First-principles data

* rhombohedral CdZnGe<sub>2</sub>O<sub>6</sub> (R3): a calculation of effective masses (r2SCAN on HSE06's structure, without spin-orbit coupling) energy separation between the VBM and the opposite-spin valence band edge 0.00 eV
* trigonal BaSb<sub>2</sub>O<sub>6</sub> (barium antimonate) (P-31m): a calculation of effective masses (r2SCAN on HSE06's structure, without spin-orbit coupling) energy separation between the VBM and the opposite-spin valence band edge 0.00 eV
* LN-type zinc metastannate: a calculation of effective masses (r2SCAN on HSE06's structure, without spin-orbit coupling) energy separation between the VBM and the opposite-spin valence band edge 0.00 eV
* rhombohedral Sr<sub>3</sub>SnSeS<sub>3</sub> (R3m): a calculation of effective masses (r2SCAN on HSE06's structure, without spin-orbit coupling) energy separation between the VBM and the opposite-spin valence band edge 0.00 eV, direction-averaged effective mass of electrons or holes, whichever is heavier (r2SCAN) 0.50 mₑ
* chalcopyrite copper indium sulfide: a calculation of effective masses (r2SCAN on HSE06's structure, without spin-orbit coupling) energy separation between the VBM and the opposite-spin valence band edge 0.00 eV, direction-averaged effective mass of electrons or holes, whichever is heavier (r2SCAN) 1.04 mₑ
* monoclinic yttrium oxytungstate: a calculation of effective masses (r2SCAN on HSE06's structure, without spin-orbit coupling) energy separation between the VBM and the opposite-spin valence band edge 0.00 eV
* cubic Rb<sub>2</sub>RhInH<sub>6</sub> (Fm-3m): a calculation of effective masses (r2SCAN on HSE06's structure, without spin-orbit coupling) energy separation between the VBM and the opposite-spin valence band edge 0.00 eV, direction-averaged effective mass of electrons or holes, whichever is heavier (r2SCAN) 0.36 mₑ
* monoclinic Zn<sub>2</sub>P<sub>2</sub>Se<sub>6</sub> (zinc phosphorus triselenide) (C2/m): a calculation of effective masses (r2SCAN on HSE06+D3's structure, without spin-orbit coupling) energy separation between the VBM and the opposite-spin valence band edge 0.00 eV
* Ba2HfSnO6 (P4/mmm): a calculation of effective masses (r2SCAN on HSE06's structure, without spin-orbit coupling) energy separation between the VBM and the opposite-spin valence band edge 0.00 eV
* InYSb2O8 (P2/c, #13): a calculation of effective masses (r2SCAN on HSE06's structure, without spin-orbit coupling) energy separation between the VBM and the opposite-spin valence band edge 0.00 eV
* tetragonal Mg<sub>6</sub>SbPN<sub>2</sub> (P4/mmm): a calculation of effective masses (r2SCAN on HSE06's structure, without spin-orbit coupling) energy separation between the VBM and the opposite-spin valence band edge 0.00 eV, direction-averaged effective mass of electrons or holes, whichever is heavier (r2SCAN) 0.41 mₑ
* rhombohedral GaPSe<sub>3</sub> (R-3): a calculation of effective masses (r2SCAN on HSE06+D3's structure, without spin-orbit coupling) energy separation between the VBM and the opposite-spin valence band edge 0.00 eV
* monoclinic LaHgI<sub>5</sub> (Cm): a calculation of effective masses (r2SCAN on HSE06+D3's structure, without spin-orbit coupling) energy separation between the VBM and the opposite-spin valence band edge 0.00 eV
* triclinic CuGa<sub>2</sub>Si<sub>2</sub>As<sub>5</sub> (P1): a calculation of effective masses (r2SCAN on HSE06's structure, without spin-orbit coupling) energy separation between the VBM and the opposite-spin valence band edge 0.00 eV, direction-averaged effective mass of electrons or holes, whichever is heavier (r2SCAN) 0.35 mₑ
* cubic RbMgBO<sub>3</sub> (P2<sub>1</sub>3): a calculation of effective masses (r2SCAN on HSE06's structure, without spin-orbit coupling) energy separation between the VBM and the opposite-spin valence band edge 0.00 eV